MnTe(11-20) on top of CaCN2(11-20) was studied in r2SCAN+rVV10, where its W_sep equals 0.52 J/m2, its minimum atom–atom distance between film and substrate equals 2.11 Å and its potential step due to the interface dipole equals 1.98 eV. Within r2SCAN+rVV10, Nb3Te(100) on top of ZnP2(001) (remark: this method failed a lab check: work of separation) is found to have a W_sep of 2.60 J/m2. Within r2SCAN+rVV10, Pm-3m LaMg(100) on Fd-3m PrMg2(100) is found to have a W_sep of 1.66 J/m2, a minimum atom–atom distance between film and substrate of 2.98 Å and a Φ(LaMg) − Φ(PrMg2) of 0.12 eV. Within r2SCAN+rVV10, Tl(0001) on B-ended HfB2(0001) (aluminium diboride structure) is found to have a W_sep of 1.99 J/m2, an effective work of adhesion min(W_sep, 2γ_metal) of 0.94 J/m2, an equilibrium contact angle of 0 degrees and an interlayer distance at the interface of 2.40 Å. LaPd3(100) on top of orthorhombic SrZrO3(010) was studied in r2SCAN+rVV10 (remark: this method failed a lab check: work of separation), where its W_sep equals 2.24 J/m2. Ir2Si(001) on top of GeF2(100) was studied in r2SCAN+rVV10 (remark: this method failed a lab check: work of separation), where its W_sep equals 1.34 J/m2. P63/mmc MnAs(10-11) on Fm-3m CoSi2(111) was studied in r2SCAN+rVV10, where its W_sep equals 2.22 J/m2, its minimum atom–atom distance between film and substrate equals 2.35 Å and its Φ(MnAs) − Φ(CoSi2) equals -1.66 eV. Within r2SCAN+rVV10, the Ag(001)/ScN(001) interface (remark: this method failed its lab check) is found to have a W_sep of 1.12 J/m2, an effective work of adhesion min(W_sep, 2γ_metal) of 1.12 J/m2 and an equilibrium contact angle of 98 degrees. BaNbO3(110) on top of AlInN2(100) [wurtzite (11-20)] was studied in r2SCAN+rVV10 (remark: this method failed a lab check: work of separation), where its W_sep equals 1.90 J/m2. Within r2SCAN+rVV10, P63/mmc Co(10-11) on Fm-3m ZrC(100) is found to have a W_sep of 3.19 J/m2, a minimum atom–atom distance between film and substrate of 1.94 Å and a Φ(Co) − Φ(ZrC) of 0.81 eV. Within r2SCAN+rVV10, Ba2ZrS4(001) on top of MgTiO3(10-14) is found to have a W_sep of 0.76 J/m2, a minimum atom–atom distance between film and substrate of 2.48 Å and a potential step due to the interface dipole of -0.86 eV. Within r2SCAN+rVV10, YH2(111) on top of Ta5Si3(110) is found to have a W_sep of 2.30 J/m2, a minimum atom–atom distance between film and substrate of 1.90 Å and a Φ(YH2) − Φ(Ta5Si3) of -1.24 eV. Within r2SCAN+rVV10, Al4CO4(110) on top of SrCaSi(100) is found to have a W_sep of 1.68 J/m2, a minimum atom–atom distance between film and substrate of 2.20 Å and a potential step due to the interface dipole of 1.77 eV. Au(001) on Hf-ended HfB2(0001) (aluminium diboride structure) was studied in r2SCAN+rVV10, where its W_sep equals 4.47 J/m2, its effective work of adhesion min(W_sep, 2γ_metal) equals 2.79 J/m2, its equilibrium contact angle equals 0 degrees and its interlayer distance at the interface equals 2.29 Å. RbSmS2(0001) on top of TaVO5(010) was studied in r2SCAN+rVV10, where its W_sep equals 0.53 J/m2, its minimum atom–atom distance between film and substrate equals 2.82 Å and its potential step due to the interface dipole equals -4.50 eV. Within r2SCAN+rVV10, PrH2(111) on top of rhombohedral Al2O3(0001) (remark: this method failed a lab check: work of separation) is found to have a W_sep of 1.39 J/m2. Fm-3m NdTe(100) on P4/mmm MnPt(001) was studied in r2SCAN+rVV10, where its W_sep equals 2.49 J/m2, its minimum atom–atom distance between film and substrate equals 2.66 Å and its Φ(NdTe) − Φ(MnPt) equals -2.03 eV. Within r2SCAN+rVV10, Sn2S3(001) on top of MgB4(100) is found to have a W_sep of 0.46 J/m2 and a minimum atom–atom distance between film and substrate of 1.96 Å. P21/c MoO2(010) on Cmcm Ca3VN3(010) was studied in r2SCAN+rVV10 (remark: this method failed a lab check: work of separation), where its W_sep equals 1.16 J/m2. cubic BN(110) on top of AlInP2(100) [zincblende (110)] was studied in r2SCAN+rVV10, where its W_sep equals 0.27 J/m2, its minimum atom–atom distance between film and substrate equals 3.07 Å and its potential step due to the interface dipole equals -0.14 eV. CoAl(110) on top of AlGa3N4(010) [wurtzite (11-20)] was studied in r2SCAN+rVV10 (remark: this method failed a lab check: work of separation), where its W_sep equals 2.05 J/m2. Within r2SCAN+rVV10, the Ag(001)/BaSO4(001) interface (remark: this method failed a lab check: a work of adhesion's change between two substrates) is found to have a W_sep of 0.44 J/m2, an effective work of adhesion min(W_sep, 2γ_metal) of 0.44 J/m2 and an equilibrium contact angle of 131 degrees. Within r2SCAN+rVV10, Ti2AlC(0001) on top of Ti2GaC(0001) is found to have a W_sep of 4.97 J/m2, a minimum atom–atom distance between film and substrate of 2.80 Å and a Φ(Ti2AlC) − Φ(Ti2GaC) of 0.27 eV. Within r2SCAN+rVV10, Pm-3m NiAl(110) on Fm-3m MnO(100) (remark: this method failed a lab check: work of separation) is found to have a W_sep of 1.26 J/m2.